Crystal  Space group  System  Functional  Remark  Highest Γ-point phonon frequency [cm^-1]
K2CdF6  Fm-3m  in the Rb2CdF6 lattice  HSE06  without LO-TO splitting  470